When neutral Li in an interstitial position in NaAgO (I4/mmm) (36-site supercell) is calculated with PBEsol+D3, the computed largest eigenvalue gap in the neighborhood of the Fermi level is 0.695 eV and the computed HOMO-LUMO gap is 0.000 eV.
We ran vdW-DF-cx on Li substituting for Sn in ScSnSe2I (I-4m2) (1 in 5) and found that its computed largest eigenvalue gap in the neighborhood of the Fermi level is 1.094 eV and its computed HOMO-LUMO gap is 0.000 eV.
When a Pt substitutional on Cu in ordered CuIn0.5Ga0.5O2 (P-3m1) (1 of 8 replaced) is calculated with DFT (PBEsol), the computed largest eigenvalue gap in the neighborhood of the Fermi level is 0.393 eV and the computed HOMO-LUMO gap is 0.000 eV.
We ran PBE+D3(BJ) on an In substitutional on Pb in PbSiC2 (R3m) (ε_biaxial = -1%, strain plane (0001) in the ordered-cell basis, doping level 1/7) and found that its computed largest eigenvalue gap in the neighborhood of the Fermi level is 0.561 eV and its computed HOMO-LUMO gap is 0.000 eV.